Calculated properties

Calculations on gaseous C2HCl3 (name: trichloroethylene) with ωB97X-D3(BJ) yield a r<sub>min</sub>(C–Cl bond) of 1.708 angstrom, a length of the longest C–Cl bond of 1.718 angstrom, a carbon–hydrogen bond length of 1.081 angstrom and a carbon–carbon distance of 1.326 angstrom.